Calculated properties

compound, space group, system, functional, remark, result
CuBiO4, "Cmmm, no. 65", -, hybrid DFT (HSE06), -, volume 11.4 Å^3/atom
CoRbF6, "R-3m, no. 166", -, HSEsol, -, largest single-site spin moment (m_max) 1.663 Bohr magnetons
ZnSiO3, "P-1, no. 2", -, DFT (r2SCAN), -, conduction-band effective mass 0.44 m_0
Mg4S2SeTe, Cm, -, DFT (PBEsol), -, formation enthalpy -1.22 eV/atom
CuC4N3, "Ima2, no. 46", -, rVV10, -, softest optical mode frequency at q = 0 (negative if unstable) 60.23 cm-1
Ga6Se5S, P3m1, +2.4% uniaxial strain along [1-100], M11, -, computed minimum vertical band gap 5.932 eV
AgIn3, P4/mmm, -, PBEsol+D3(BJ), doubtful: it includes the strain energy of another functional's geometry, formation enthalpy 0.01 eV/atom
AuAgY2Te, "P-6m2, no. 187", under 1.5 GPa, DFT (PBEsol), without LO-TO splitting, highest Γ-point phonon frequency 204 cm-1